Simulation summary

2×1-reconstructed Si(100) with both atoms of each dimer terminated by one Cl apiece, reaction PCl3 → PCl2* + Cl* (opening one of the surface's Si-Si bonds), 1.18 nm² supercell
functional: r2SCAN+rVV10
d(P–Si) of the new bond in the product: 2.40 Å
d(Cl–Si) of the new bond in the product: 2.08 Å

otherwise H-passivated 4H-SiC(0001) surface with bilayer-high steps, reaction PH3(g) → PH2* + H* (dissociative adsorption; PH2 goes to the Si atom and H to the C atom) at an atom of a step's edge and the lower terrace's nearest (bare C and bare Si), 2.62 nm² surface cell
functional: r2SCAN+rVV10
d(P-Si) of the new bond, product: 2.31 Å
d(H-C) of the new bond, product: 1.10 Å

clean Si(001)-(2×1) with one P atom in the nearest equivalent top-layer site not bonded to the reaction site, reaction PH3(g) → PH2* + H* (dissociative adsorption) at the two atoms of one dimer (bare Si and bare Si), 2.36 nm² surface cell
functional: r2SCAN+rVV10
d(P-Si) of the new bond, product: 2.27 Å
d(H-Si) of the new bond, product: 1.49 Å

pristine Si0.5Ge0.5(100) with tilted dimers in a p(2×2) arrangement, reaction PH3 → PH2* + H*, 1.22 nm² supercell
functional: r2SCAN+rVV10
remark: one random arrangement of the alloy
d(P–Si) of the new bond in the product: 2.27 Å
d(H–Ge) of the new bond in the product: 1.53 Å